DFT results

Q: What does PBEsol give for tetragonal KSr$_2$SbO in P4/mmm?
A: The volume is 26 Å³ per atom.

Q: What does PBEsol give for In4N2PAs in Pm (+2.25% shear strain between [010] and [001]) (remark: without LO-TO splitting)?
A: The highest zone-center phonon frequency is 490 cm⁻¹.

Q: What does PBEsol give for triclinic InBiTa$_2$O$_8$ in P-1 (-1.6% biaxial strain in the (001) plane)?
A: The calculated band gap is 3.2 eV.

Task: estimate the rVV10 result for monoclinic HfZrSn$_2$S$_8$ in C2/m.
Answer: bulk modulus 37 GPa

Task: estimate the PET-OMat-S (machine-learned potential) result for rhombohedral CdHg$_3$ZnSe$_5$ in R3m.
Answer: shear modulus (Hill average) 15.89 GPa, Young's modulus (Hill average) 42.49 GPa, elastic constant C11 67.95 GPa, elastic constant C12 31.75 GPa, elastic constant C13 28.92 GPa and elastic constant C33 76.56 GPa

Task: estimate the r2SCAN result for orthorhombic B$_5$N$_2$P$_2$As in Imm2.
Answer: mean electron effective mass 0.31 electron masses

Task: estimate the PBEsol result for monoclinic In$_4$Al$_3$P$_6$As in Cm.
Answer: volume 23 Å³ per atom

Task: estimate the rVV10 result for monoclinic I in P2/c (-2% biaxial strain in the (001) plane).
Answer: energy relative to the unstrained cell 1.189 meV/atom and mean in-plane stress, positive in tension -0.229 GPa

Task: estimate the PBEsol result for rhombohedral CoWF$_6$ in R-3.
Answer: transverse speed of sound in a polycrystal 1.862 km/s and elastic Debye temperature 253.5 K

Q: What does PET-OMat-S (machine-learned potential) give for triclinic MgZn$_3$Sn$_4$As$_8$ in P1?
A: The formation energy is -0.2 eV per atom.

Q: What does r2SCAN give for monoclinic NaAgLi$_2$ZrO$_4$ in Cm (remark: doubtful)?
A: The hole mass (harmonic mean over directions) is 2.865 m_e.

Measurements on AlPO4 (phase not stated) find an optical gap of 8.1 eV.
Task: estimate the r2SCAN result for orthorhombic AlPO$_4$ in Cmmm.
Answer: calculated band gap 4.0 eV

Q: What does PBEsol give for tetragonal HfTaMo$_2$ in P4/mmm (remark: without LO-TO splitting)?
A: The highest zone-center phonon frequency is 212 cm⁻¹.

Q: What does PET-MAD-S 1.6 (machine-learned potential) give for tetragonal Na$_2$Mg$_2$PBi in P4mm?
A: The volume is 25 Å³ per atom.

Q: What does HSE06 give for tetragonal Ir$_2$Ni$_2$GeSi in P4mm?
A: The density of states within about 0.2 eV of the Fermi level is 0.585 states/eV per atom.

Task: estimate the SOGGA result for rock-salt InN in Fm-3m (-2.4% biaxial strain in the (110) plane, other dimensions held).
Answer: lowest optical phonon at the zone centre (negative if imaginary) 315.1 cm⁻¹

Q: What does r2SCAN give for rhombohedral Pd$_3$Sn$_2$S$_2$ in R-3m?
A: The density of states within about 0.2 eV of the Fermi level is 0.392 states/eV per atom.

Q: What does evGW0@r2SCAN give for monoclinic Ag$_2$ZnSnSe$_3$S in Cm?
A: The calculated band gap is 0.7 eV.

Q: What does BEEF-vdW give for hexagonal Hf4AuN2S in P-6m2?
A: The formation energy is -1.3 eV per atom.

Q: What does PBEsol give for monoclinic Ag$_3$Cd$_2$BiO$_6$ in C2/m (-3% biaxial strain in the (010) plane)?
A: The lowest optical phonon at the zone centre (negative if imaginary) is 28.80 cm⁻¹.

Task: estimate the PBEsol result for MoSi2-type Zr$_2$Pd in I4/mmm (+3% shear strain between [110] and [001]).
Answer: density of states within about 0.2 eV of the Fermi level 0.672 states/eV per atom, mean Fermi velocity 4.267 10⁵ m/s, energy relative to the unstrained cell 3.693 meV/atom and shear stress 2.028 GPa

Q: What does PBEsol give for Mg2YNbO6 in R3?
A: The bulk modulus is 142 GPa.

Task: estimate the WC result for tetragonal SrNiSi in P4/nmm (+1% biaxial strain in the (001) plane).
Answer: density of states within about 0.2 eV of the Fermi level 0.638 states/eV per atom

Q: What does HSE06 give for Zn8S7Se in P3m1?
A: The calculated smallest direct gap is 2.797 eV.

Task: estimate the r2SCAN result for Ti2WAl in P4/mmm.
Answer: lattice constant a 3.251 Å, lattice constant c 6.103 Å, density 7.894 g/cm³ and mean distance to the nearest neighbour 2.739 Å

Q: What does HSE06 give for monoclinic MgZn$_5$S$_2$Te$_4$ in Cm?
A: The formation energy is -0.8 eV per atom.

Q: What does r2SCAN give for tetragonal LiMgBN$_2$ in I-4m2?
A: The volume is 13 Å³ per atom.

Q: What does SevenNet-0 (machine-learned potential) give for orthorhombic GeTiO$_4$ in Cmmm?
A: The formation energy is -2.4 eV per atom.

Task: estimate the DD-r2SCANH result for tetragonal SnSiSe$_4$ in I-4.
Answer: calculated band gap 3.0 eV

Q: What does r2SCAN give for Hg5SSeTe3 in R3m?
A: The lattice constant a is 4.507 Å, the lattice constant c is 55.19 Å, the density is 7.680 g/cm³ and the mean distance to the nearest neighbour is 2.710 Å.

Q: What does rVV10+SOC give for MoTiSe2Te2 in P2/m (on the lattice of HfTiSe2Te2)?
A: The density of states within about 0.2 eV of the Fermi level is 0.579 states/eV per atom, the largest spin moment on one atom is 1.647 μB and the largest orbital moment on one atom, in size is 0.019 μB.

Q: What does PET-OMat-S (machine-learned potential) give for tetragonal CaPtMnSi$_2$ in I-4m2?
A: The formation energy is -0.7 eV per atom.